DFT results

Formula, Space group, Case, Method, Remark, Result
H₂O* → OH* + H* on Mo(321) precovered with 2.7 CH₂CHCH₂/nm², -, simulation cell of 1.11 nm² in the surface plane, harmonic transition-state theory on rev-vdW-DF2, "this method missed its lab check on clean surfaces' barriers; the layer rearranges into a higher form than its reference, and a lower one may exist", log10 of the forward rate constant in s⁻¹ (200 °C) 11.9; log10 of the forward rate constant in s⁻¹ (300 °C) 12.0; log10 of the forward rate constant in s⁻¹ (400 °C) 12.0
4H-silicon carbide, "P6₃mc, no. 186", "defect pair of antisite C on the Si sublattice and Ti replacing Si (C_Si–Ti_Si), 4H polytype, charge -1, spin 1/2, on the quasi-cubic site of Si and the quasi-cubic site of Si, about C1 symmetry, nucleus: Si with 4 C at 1.83 to 1.90 Å, 3.16 Å from the atom with the most spin", HSE, the isotropic part lacks core polarization, principal ²⁹Si hyperfine value (smallest in size) -33.6 MHz; principal ²⁹Si hyperfine value (middle in size) -33.9 MHz; principal ²⁹Si hyperfine value (largest in size) -39.8 MHz
Pca2₁ HfO₂ with Sr on 3.12% and Nb on 6.25% of the cation sites, -, "fully relaxed, one Hf₂₉Nb₂SrO₆₄ SQS, lowest unconstrained polarization switching pathway found for 32 f.u.", r2SCAN+rVV10, not checked against measurements, switching barrier 56.8 meV per formula unit
interstitial H near the interface of orthorhombic Hf0.5Zr0.5O2(100) on amorphous SiO2, -, "2.3 Å into the orthorhombic Hf0.5Zr0.5O2 from interface 1, bonded to 1 O at charge +1, bonded to 1 Si at charge -1", HISS, "one site in one model; the H stays a proton, with its electrons on the stack's own atoms; its depth differs with its charge; the same calculation in HSE06 missed its lab check", effective correlation energy U (charge 0) -3.55 eV